According to HSE06 hybrid DFT, Pt on Se's site in free-standing monolayer 2H-MoSe2 (remark: depends on the cell's size; such values missed their lab check) has a transition level ε(0/+) measured from the VBM of -0.21 eV, a transition level ε(0/+) measured down from the CBM of 2.19 eV and a vacuum-referenced (+1/0) charge transition level of -5.94 eV.